With r2SCAN molecular dynamics, we obtain for one impact of a neutral 4 eV Xe atom on clean (111) surface of platinum (45° off normal, 0 K slab, initial line of flight 1.17 and 1.94 Å from two Pt atoms of the top layer, depth z positive into the slab from the outermost host atom) (remark: one trajectory, not a mean) a projectile depth position (t = 1.3 fs) of -4.24 Å, a projectile depth position (t = 27.2 fs) of -3.79 Å, a projectile depth position (t = 53.6 fs) of -3.33 Å, a projectile depth position (t = 80.2 fs) of -2.86 Å, a projectile depth position (t = 107.7 fs) of -2.42 Å and a projectile depth position (t = 137.3 fs) of -2.06 Å.
With r2SCAN molecular dynamics, we obtain for one impact of a neutral 50 eV Ar atom on H/Si(100)-(2×1) (two H per dimer, one on each atom) (incident along the normal, on a line that passes 1.92 Å from Si 1.2 Å below the top and 0.14 Å from Si 2.5 Å below the top, slab at 0 K, depths below the host's highest atom, negative above it) (remark: the slab is thin for this impact; one trajectory, not a mean) a projectile depth position (t = 27 fs) of 1.16 Å, a projectile depth position (t = 28.2 fs) of 1.28 Å, a projectile depth position (t = 122.5 fs) of 2.83 Å, a projectile depth position (t = 247.9 fs) of 3.39 Å, a projectile depth position (t = 373.3 fs) of 3.66 Å and a projectile depth position (t = 498.7 fs) of 3.31 Å.